Calculated properties

We ran HSE on W6Mo3Cr3C7N5 (space group P1) (biaxially strained by +0.5% in the (001) plane) and found that its atomic volume is 10 Å3/atom.

When RuNiSi (space group P4/nmm) is calculated with r²SCAN, the mean density of states in a window of roughly ±0.2 eV centred on EF is 0.520 states/eV per atom, the spin polarisation near the Fermi level is -44.03 % and the largest on-site spin moment is 1.186 μ_B.

We ran r²SCAN+D3(BJ) on Sc6S2Se2Te5 (space group C2/m) and found that its calculated Eg is 0.8 eV.

When PtSeS (space group P2/m) (P2/m order with 58% unlike pairs) is calculated with TM (remark: doubtful: it includes the strain energy of another functional's geometry), the energy relative to the P2/m ordering with 67% unlike pairs is 1.719 meV atom⁻¹.